## O_i defect in amorphous In-Zn oxide, cation ratio In:Zn = 1:3, at a site where it rests at charge 0 as a peroxide ion, with O bonded to Zn at 2.07 Å, In at 2.28 Å, In at 2.41 Å, and O bonded to Zn at 2.05 Å, Zn at 2.10 Å, In at 2.22 Å
HSE06 (relaxed in HSE06) results
remark: a learned potential made the glass; not checked against measurements, and a related check on crystals missed; the RPA puts such levels lower in energy; one site in one model; includes a lasting rearrangement of the glass
(0/2-) CTL below the CBM: 0.70 eV